First-principles data

Task: estimate the r²SCAN+rVV10 result for a freestanding (110)-oriented tetragonal HfO₂ (P42/nmc) thin film with a thickness of 6 cation layers (both surfaces with 2 × (2 F in place of one O) per 26 Å² cell each, indexed to a 3.6 Å × 3.6 Å × 5.2 Å cell) (remark: not checked against measurements; it may have no barrier to the lower form; the bare film was held to its symmetry; only metastable).
Answer: reaction energy relative to the bare film per O replaced by 2 F, consuming HF and releasing H₂O (negative if favorable) -3.006 eV and ionisation potential shift relative to the clean slab (measured from the bulk valence band maximum, averaged over the two faces) 0.00 eV

Task: estimate the LDA on r²SCAN+rVV10 geometries result for a slab model of the orthorhombic Pca21 Hf₀.₅Zr₀.₅O₂ (001) surface (free-standing, 4 cation layers) (P along c, Hf and Zr ordered on alternate planes, 1×2 in-plane supercell, transfer of 1 O²⁻ per 53 Å² from the negative side to the positive side) (remark: not checked against measurements; it may have no barrier to the lower form; rough, as the bare film leaves this phase; only metastable).
Answer: surface charge-pair formation energy E_f with respect to the clean film (per pair, negative when favoured) 2.341 eV

Task: estimate the HSE06 on r²SCAN+rVV10 geometries result for a slab model of the orthorhombic Pca21 ZrO₂ (011) surface (free-standing, 8 cation layers) (polar axis along c, 3 O replaced by NH on each surface per 38 Å² cell) (remark: not checked against measurements; includes the effect of the field from its faces' net charge; it may have no barrier to the lower form; rough, as the bare film leaves this phase; only metastable).
Answer: surface functionalization energy per O replaced by NH (from the bare film, reactant NH₃, byproduct H₂O, negative if downhill) 1.265 eV